At the r2SCAN level, Zr3Ni2Be4 (C2/m, no. 12) shows a mass density of 5.75 g cm⁻³, an energy above the convex hull of competing phases of 77 meV/atom, a cohesive energy (E_coh) of 4.88 eV per atom and a total density of states (TDOS) at E_F of 0.67 per eV per atom.
At the rev-vdW-DF2 level, AuBrF (I-42d) shows a mass density of 7.30 g cm⁻³ and an energy above the convex hull of competing phases of 28 meV/atom.
At the r²SCAN+rVV10 level, PtPoO4 (P2/c, no. 13) shows a mass density of 10.26 g cm⁻³, an energy above the convex hull of competing phases of 90 meV/atom and a cohesive energy (E_coh) of 4.15 eV per atom.
According to r²SCAN+rVV10, NaCuFe2S4 (Cm, no. 8) has a mass density of 3.18 g cm⁻³ and a cohesive energy (E_coh) of 4.08 eV per atom.
At the r²SCAN+rVV10 level, RbF (rubidium fluoride) (Pm-3m, no. 221) shows a mass density of 4.64 g cm⁻³, an energy above the convex hull of competing phases of 30 meV/atom and a cohesive energy (E_coh) of 3.74 eV per atom. In the lab, RbF (Fm-3m) shows a cohesive energy of 717 kJ/mol (heats of formation). In the lab, RbF (rock salt, Fm-3m) shows a density of 3.843 g/cm³ (polycrystal).
According to PBE, Ti2CrIr3Ga3 (P63/mcm, no. 193) has a mass density of 11.67 g cm⁻³, an energy above the convex hull of competing phases of 45 meV/atom, a cohesive energy (E_coh) of 5.47 eV per atom and a total density of states (TDOS) at E_F of 0.62 per eV per atom.
According to r²SCAN+rVV10, Na2MnN2 (P-3m1, no. 164) has a mass density of 3.12 g cm⁻³, a cohesive energy (E_coh) of 3.30 eV per atom and a total density of states (TDOS) at E_F of 0.259 per eV per atom.
According to r2SCAN, RbKO2 (Pmmn) has a mass density of 3.17 g cm⁻³, an energy above the convex hull of competing phases of 4 meV/atom and a cohesive energy (E_coh) of 2.97 eV per atom.
According to r2SCAN, MnAsO4 (P21/c) has a mass density of 5.47 g cm⁻³ and a cohesive energy (E_coh) of 4.52 eV per atom.
According to r²SCAN+D4, (N2H4)(Se6Br4) (P-1) has a mass density of 3.89 g cm⁻³ and an energy above the convex hull of competing phases of 160 meV/atom.
At the r2SCAN level, monoclinic Na3Fe2(PO4)3 (C2/c, no. 15) shows a mass density of 3.25 g cm⁻³, an energy above the convex hull of competing phases of 1 meV/atom and a cohesive energy (E_coh) of 5.11 eV per atom.
According to r2SCAN, Sc2Fe3Os (P63/mmc) has a mass density of 8.20 g cm⁻³, an energy above the convex hull of competing phases of 19 meV/atom, a cohesive energy (E_coh) of 5.29 eV per atom and a total density of states (TDOS) at E_F of 0.34 per eV per atom.
According to r²SCAN+U, HgCoF8 (C2/m, no. 12) has a mass density of 4.98 g cm⁻³ and a total density of states (TDOS) at E_F of 0.13 per eV per atom.
According to r²SCAN+U+rVV10, MnI2 (Pnnm) has a mass density of 5.10 g cm⁻³ and an energy above the convex hull of competing phases of 57 meV/atom. As measured, MnI2 (CdI2 type, P-3m1) has a density of 5.04 g/cm³ (from neutron lattice constants).
According to r2SCAN, CsMnVF6 (Imma, no. 74) has a mass density of 3.94 g cm⁻³, an energy above the convex hull of competing phases of -19 meV/atom and a cohesive energy (E_coh) of 4.71 eV per atom.
According to r2SCAN, LiAlH4 (I41/a) has a mass density of 1.18 g cm⁻³, an energy above the convex hull of competing phases of 27 meV/atom and a cohesive energy (E_coh) of 2.61 eV per atom. In the lab, LiAlH4 (P21/c) shows a cohesive energy of 1472.7 kJ/mol (298.15 K, atomisation enthalpy at 298 K). In the lab, LiAlH4 (monoclinic, P21/c) shows a density of 0.917 g/cm³.